compound & space group & case & method & remark & result \\
\hline
ordered SnSe$_{0.25}$S$_{0.75}$ & Pm & negative charge carriers (e⁻) & r2SCAN + SOC & The undoped crystal's own electrons and holes change the coefficient by 10 μV/K or more up to 10¹⁸ per cm³ at 900 K, and the second set's often at heavier doping and lower temperature too. Those values hang on the gap, and on giving electrons and holes the same relaxation time. r2SCAN usually makes a gap too narrow. HSE06 gives these bands a gap of 0.99 eV & Seebeck coefficient at 600 K (doping 1e+18 per cm³) -504 μV/K; Seebeck coefficient at 600 K (doping 1e+19 per cm³) -311 μV/K; Seebeck coefficient at 600 K (doping 1e+20 per cm³) -159 μV/K; Seebeck coefficient at 600 K (doping 1e+21 per cm³) -82 μV/K \\
In$_{2}$P$_{2}$O$_{7}$ & P2$_{1}$/c & negative charge carriers (e⁻) & r2SCAN + SOC & - & Seebeck coefficient at 600 K (doping 1e+18 per cm³) -650 μV/K; Seebeck coefficient at 600 K (doping 1e+19 per cm³) -452 μV/K; Seebeck coefficient at 600 K (doping 1e+20 per cm³) -259 μV/K; Seebeck coefficient at 600 K (doping 1e+21 per cm³) -89 μV/K \\
Ba$_{2}$BiSbO$_{6}$ & Fm$\bar{3}$m & p-type transport & HSE06 + SOC & - & Seebeck coefficient at 600 K (doping 1e+18 per cm³) 681 μV/K; Seebeck coefficient at 600 K (doping 1e+19 per cm³) 483 μV/K; Seebeck coefficient at 600 K (doping 1e+20 per cm³) 286 μV/K; Seebeck coefficient at 600 K (doping 1e+21 per cm³) 99 μV/K \\
strontium arsenide & Pnma & p-type transport & HSE06 + SOC & - & Seebeck coefficient at 600 K (doping 1e+18 per cm³) 616 μV/K; Seebeck coefficient at 600 K (doping 1e+19 per cm³) 420 μV/K; Seebeck coefficient at 600 K (doping 1e+20 per cm³) 235 μV/K; Seebeck coefficient at 600 K (doping 1e+21 per cm³) 94 μV/K \\
double perovskite LiBa$_{2}$ReO$_{6}$ & - & negative charge carriers (e⁻) & r2SCAN + SOC & - & Seebeck coefficient at 600 K (doping 1e+18 per cm³) -698 μV/K; Seebeck coefficient at 600 K (doping 1e+19 per cm³) -500 μV/K; Seebeck coefficient at 600 K (doping 1e+20 per cm³) -304 μV/K; Seebeck coefficient at 600 K (doping 1e+21 per cm³) -125 μV/K \\
GaAl(BO3)2 & R-3 & holes & r2SCAN + SOC & - & Seebeck coefficient at 600 K (doping 1e+18 per cm³) 813 μV/K; Seebeck coefficient at 600 K (doping 1e+19 per cm³) 615 μV/K; Seebeck coefficient at 600 K (doping 1e+20 per cm³) 418 μV/K; Seebeck coefficient at 600 K (doping 1e+21 per cm³) 231 μV/K \\
CdZn$_{2}$Te$_{3}$ & Cc & p-type transport & HSE06 + SOC & - & Seebeck coefficient at 600 K (doping 1e+18 per cm³) 552 μV/K; Seebeck coefficient at 600 K (doping 1e+19 per cm³) 355 μV/K; Seebeck coefficient at 600 K (doping 1e+20 per cm³) 171 μV/K; Seebeck coefficient at 600 K (doping 1e+21 per cm³) 54 μV/K \\
NaInSi$_{2}$O$_{6}$ clinopyroxene & - & negative charge carriers (e⁻) & HSE06 + SOC & - & Seebeck coefficient at 600 K (doping 1e+18 per cm³) -476 μV/K; Seebeck coefficient at 600 K (doping 1e+19 per cm³) -281 μV/K; Seebeck coefficient at 600 K (doping 1e+20 per cm³) -112 μV/K \\
calcium metaborate dihydrate & C2/c & p-type transport & r2SCAN + SOC & - & Seebeck coefficient at 600 K (doping 1e+18 per cm³) 797 μV/K; Seebeck coefficient at 600 K (doping 1e+19 per cm³) 598 μV/K; Seebeck coefficient at 600 K (doping 1e+20 per cm³) 400 μV/K; Seebeck coefficient at 600 K (doping 1e+21 per cm³) 206 μV/K \\
MgHgTe2 & R3m & holes & r2SCAN + SOC & The undoped crystal's own electrons and holes change the coefficient by 10 μV/K or more up to 10¹⁸ per cm³ at 600 K and up to 10¹⁹ at 900 K, and the second set's often at heavier doping and lower temperature too. Those values, of which some even have their sign reversed, hang on the gap, and on giving electrons and holes the same relaxation time. r2SCAN usually makes a gap too narrow. HSE06 gives these bands a gap of 0.74 eV & Seebeck coefficient at 600 K (doping 1e+18 per cm³) 435 μV/K; Seebeck coefficient at 600 K (doping 1e+19 per cm³) 338 μV/K; Seebeck coefficient at 600 K (doping 1e+20 per cm³) 175 μV/K; Seebeck coefficient at 600 K (doping 1e+21 per cm³) 56 μV/K \\
KMgH9C2O10 & P-1 & holes & HSE06 + SOC & The holes are so heavy that they may hop rather than move in bands, which the calculation assumes & Seebeck coefficient at 600 K (doping 1e+18 per cm³) 802 μV/K; Seebeck coefficient at 600 K (doping 1e+19 per cm³) 604 μV/K; Seebeck coefficient at 600 K (doping 1e+20 per cm³) 405 μV/K; Seebeck coefficient at 600 K (doping 1e+21 per cm³) 199 μV/K \\
titanium(IV) carbonate & P2$_{1}$/c & p-type transport & HSE06 + SOC & - & Seebeck coefficient at 600 K (doping 1e+18 per cm³) 778 μV/K; Seebeck coefficient at 600 K (doping 1e+19 per cm³) 580 μV/K; Seebeck coefficient at 600 K (doping 1e+20 per cm³) 384 μV/K; Seebeck coefficient at 600 K (doping 1e+21 per cm³) 203 μV/K \\
Ba3P6O6N8 & P-3 & holes & r2SCAN + SOC & - & Seebeck coefficient at 600 K (doping 1e+18 per cm³) 662 μV/K; Seebeck coefficient at 600 K (doping 1e+19 per cm³) 464 μV/K; Seebeck coefficient at 600 K (doping 1e+20 per cm³) 265 μV/K; Seebeck coefficient at 600 K (doping 1e+21 per cm³) 78 μV/K \\
LiMg$_{2}$Tl & Fm$\bar{3}$m & negative charge carriers (e⁻) & r2SCAN + SOC & The undoped crystal's own electrons and holes change the coefficient by 10 μV/K or more up to 10²¹ per cm³ at 300 K, up to 10²¹ at 600 K and up to 10²¹ at 900 K, and the second set's often at heavier doping and lower temperature too. Those values hang on the overlap, and on giving electrons and holes the same relaxation time. r2SCAN can close a real gap. HSE06 gives these bands no gap & Seebeck coefficient at 600 K (doping 1e+18 per cm³) -9 μV/K; Seebeck coefficient at 600 K (doping 1e+19 per cm³) -9 μV/K; Seebeck coefficient at 600 K (doping 1e+20 per cm³) -10 μV/K; Seebeck coefficient at 600 K (doping 1e+21 per cm³) -15 μV/K \\
Al$_{4}$TiO$_{8}$ & C2/m & p-type transport & r2SCAN + SOC & The holes are so heavy that they may hop rather than move in bands, which the calculation assumes & Seebeck coefficient at 600 K (doping 1e+18 per cm³) 806 μV/K; Seebeck coefficient at 600 K (doping 1e+19 per cm³) 608 μV/K; Seebeck coefficient at 600 K (doping 1e+20 per cm³) 410 μV/K; Seebeck coefficient at 600 K (doping 1e+21 per cm³) 213 μV/K \\
CaGaSn & P6$_{3}$/mmc & p-type transport & HSE06 + SOC & - & Seebeck coefficient at 600 K (doping 1e+18 per cm³) -24 μV/K; Seebeck coefficient at 600 K (doping 1e+19 per cm³) -23 μV/K; Seebeck coefficient at 600 K (doping 1e+20 per cm³) -20 μV/K; Seebeck coefficient at 600 K (doping 1e+21 per cm³) 16 μV/K \\
Zn$_{4}$P$_{6}$N$_{12}$S & I$\bar{4}$3m & p-type transport & r2SCAN + SOC & - & Seebeck coefficient at 600 K (doping 1e+18 per cm³) 809 μV/K; Seebeck coefficient at 600 K (doping 1e+19 per cm³) 611 μV/K; Seebeck coefficient at 600 K (doping 1e+20 per cm³) 412 μV/K; Seebeck coefficient at 600 K (doping 1e+21 per cm³) 216 μV/K \\
Zr$_{3}$WN$_{6}$ & Cmc2$_{1}$ & p-type transport & HSE06 + SOC & - & Seebeck coefficient at 600 K (doping 1e+18 per cm³) 728 μV/K; Seebeck coefficient at 600 K (doping 1e+19 per cm³) 530 μV/K; Seebeck coefficient at 600 K (doping 1e+20 per cm³) 332 μV/K; Seebeck coefficient at 600 K (doping 1e+21 per cm³) 142 μV/K \\
LiSmCu$_{2}$P$_{2}$ & P$\bar{3}$m1 & negative charge carriers (e⁻) & HSE06 & - & Seebeck coefficient at 600 K (doping 1e+18 per cm³) -14 μV/K; Seebeck coefficient at 600 K (doping 1e+19 per cm³) -14 μV/K; Seebeck coefficient at 600 K (doping 1e+20 per cm³) -18 μV/K; Seebeck coefficient at 600 K (doping 1e+21 per cm³) -28 μV/K \\
InGaAl2O6 & C2/c & electrons & r2SCAN + SOC & - & Seebeck coefficient at 600 K (doping 1e+18 per cm³) -450 μV/K; Seebeck coefficient at 600 K (doping 1e+19 per cm³) -256 μV/K; Seebeck coefficient at 600 K (doping 1e+20 per cm³) -96 μV/K \\
Sr$_{6}$HfO$_{8}$ & Fm$\bar{3}$m & negative charge carriers (e⁻) & HSE06 + SOC & - & Seebeck coefficient at 600 K (doping 1e+18 per cm³) -496 μV/K; Seebeck coefficient at 600 K (doping 1e+19 per cm³) -300 μV/K; Seebeck coefficient at 600 K (doping 1e+20 per cm³) -133 μV/K; Seebeck coefficient at 600 K (doping 1e+21 per cm³) -82 μV/K \\
Mg$_{2}$CdSeS$_{2}$ & Cmc2$_{1}$ & negative charge carriers (e⁻) & r2SCAN + SOC & - & Seebeck coefficient at 600 K (doping 1e+18 per cm³) -405 μV/K; Seebeck coefficient at 600 K (doping 1e+19 per cm³) -215 μV/K; Seebeck coefficient at 600 K (doping 1e+20 per cm³) -72 μV/K \\
Ba$_{2}$SrBi$_{2}$ & Cmc2$_{1}$ & negative charge carriers (e⁻) & HSE06 + SOC & - & Seebeck coefficient at 600 K (doping 1e+18 per cm³) -477 μV/K; Seebeck coefficient at 600 K (doping 1e+19 per cm³) -284 μV/K; Seebeck coefficient at 600 K (doping 1e+20 per cm³) -118 μV/K; Seebeck coefficient at 600 K (doping 1e+21 per cm³) -46 μV/K \\
α-SrCN2 & Pnma & electrons & HSE06 + SOC & - & Seebeck coefficient at 600 K (doping 1e+18 per cm³) -534 μV/K; Seebeck coefficient at 600 K (doping 1e+19 per cm³) -337 μV/K; Seebeck coefficient at 600 K (doping 1e+20 per cm³) -154 μV/K; Seebeck coefficient at 600 K (doping 1e+21 per cm³) -41 μV/K \\
ordered In$_{0.75}$Ga$_{0.25}$N & Cm & p-type transport & HSE06 + SOC & - & Seebeck coefficient at 600 K (doping 1e+18 per cm³) 680 μV/K; Seebeck coefficient at 600 K (doping 1e+19 per cm³) 482 μV/K; Seebeck coefficient at 600 K (doping 1e+20 per cm³) 295 μV/K; Seebeck coefficient at 600 K (doping 1e+21 per cm³) 143 μV/K \\
2H-silver gallium oxide & - & p-type transport & r2SCAN + SOC & The undoped crystal's own electrons and holes change the coefficient by 10 μV/K or more up to 10¹⁸ per cm³ at 900 K, and the second set's often at heavier doping and lower temperature too. Those values hang on the gap, and on giving electrons and holes the same relaxation time. r2SCAN usually makes a gap too narrow. HSE06 gives these bands a gap of 2.05 eV & Seebeck coefficient at 600 K (doping 1e+18 per cm³) 825 μV/K; Seebeck coefficient at 600 K (doping 1e+19 per cm³) 627 μV/K; Seebeck coefficient at 600 K (doping 1e+20 per cm³) 429 μV/K; Seebeck coefficient at 600 K (doping 1e+21 per cm³) 233 μV/K \\
Sr$_{2}$FeH$_{6}$ & Fm$\bar{3}$m & negative charge carriers (e⁻) & HSE06 + SOC & - & Seebeck coefficient at 600 K (doping 1e+18 per cm³) -744 μV/K; Seebeck coefficient at 600 K (doping 1e+19 per cm³) -546 μV/K; Seebeck coefficient at 600 K (doping 1e+20 per cm³) -349 μV/K; Seebeck coefficient at 600 K (doping 1e+21 per cm³) -165 μV/K \\
bismuth oxide & P2$_{1}$/c & negative charge carriers (e⁻) & HSE06 + SOC & - & Seebeck coefficient at 600 K (doping 1e+18 per cm³) -701 μV/K; Seebeck coefficient at 600 K (doping 1e+19 per cm³) -502 μV/K; Seebeck coefficient at 600 K (doping 1e+20 per cm³) -305 μV/K; Seebeck coefficient at 600 K (doping 1e+21 per cm³) -115 μV/K \\
LuCuO$_{2}$ & P6$_{3}$/mmc & negative charge carriers (e⁻) & r2SCAN + SOC & - & Seebeck coefficient at 600 K (doping 1e+18 per cm³) -551 μV/K; Seebeck coefficient at 600 K (doping 1e+19 per cm³) -355 μV/K; Seebeck coefficient at 600 K (doping 1e+20 per cm³) -180 μV/K; Seebeck coefficient at 600 K (doping 1e+21 per cm³) -100 μV/K \\
langasite-type CTGS & - & p-type transport & r2SCAN + SOC & The holes are so heavy that they may hop rather than move in bands, which the calculation assumes & Seebeck coefficient at 600 K (doping 1e+18 per cm³) 858 μV/K; Seebeck coefficient at 600 K (doping 1e+19 per cm³) 660 μV/K; Seebeck coefficient at 600 K (doping 1e+20 per cm³) 461 μV/K; Seebeck coefficient at 600 K (doping 1e+21 per cm³) 262 μV/K \\
SnB$_{2}$O$_{3}$F$_{2}$ & P31m & p-type transport & r2SCAN + SOC & - & Seebeck coefficient at 600 K (doping 1e+18 per cm³) 743 μV/K; Seebeck coefficient at 600 K (doping 1e+19 per cm³) 545 μV/K; Seebeck coefficient at 600 K (doping 1e+20 per cm³) 349 μV/K; Seebeck coefficient at 600 K (doping 1e+21 per cm³) 174 μV/K \\
barium yttrium oxide & Pnma & negative charge carriers (e⁻) & r2SCAN + SOC & - & Seebeck coefficient at 600 K (doping 1e+18 per cm³) -547 μV/K; Seebeck coefficient at 600 K (doping 1e+19 per cm³) -350 μV/K; Seebeck coefficient at 600 K (doping 1e+20 per cm³) -167 μV/K; Seebeck coefficient at 600 K (doping 1e+21 per cm³) -39 μV/K \\